Ru2Rh in C2/c by r2SCAN -> min. Ru–1NN distance 2.647 angstrom, largest Ru–ligand distance in the first coordination shell 2.711 angstrom
Ni<sub>2</sub>PdRuGe<sub>4</sub> in Pm by PBE -> min. Ru–1NN distance 2.390 angstrom, largest Ru–ligand distance in the first coordination shell 2.568 angstrom
RuAgO3 in Fd-3m by LDA (remark: doubtful) -> min. Ru–1NN distance 1.902 angstrom, largest Ru–ligand distance in the first coordination shell 1.902 angstrom
Ni<sub>4</sub>CoRu<sub>3</sub> in P2/m by PBEsol -> min. Ru–1NN distance 2.510 angstrom, largest Ru–ligand distance in the first coordination shell 2.576 angstrom
LiLa2RuO6 in P21/c by PBE -> min. Ru–1NN distance 1.969 angstrom, largest Ru–ligand distance in the first coordination shell 1.980 angstrom
SRO in C2/m by PBE -> min. Ru–1NN distance 1.951 angstrom, largest Ru–ligand distance in the first coordination shell 2.014 angstrom
RuCo4Cu in C2/m by PBE -> min. Ru–1NN distance 2.527 angstrom, largest Ru–ligand distance in the first coordination shell 2.555 angstrom